InGaZnO4 in a low-density amorphous state at 5.53 g/cm³, O atom (bonded to 1 In, 1 Ga and 1 Zn; 2.99 Å from the defect) at interstitial H (charge +1; as a hydroxyl; nearest metals In at 2.6 Å, Zn at 2.7 Å, In at 2.8 Å, Ga at 3.0 Å and In at 3.1 Å) by DFT (r2SCAN) (remark: not checked against measurements; a learned potential made the glass; without the cell's charged background, about 0.2 eV higher per unit of positive charge; with the core hole its sign may differ) => initial-state oxygen 1s core-electron binding energy minus its mean value in the film without defects 0.26 eV, initial-state contribution to the O 1s binding energy shift, referenced to the same atom with no defect present 0.06 eV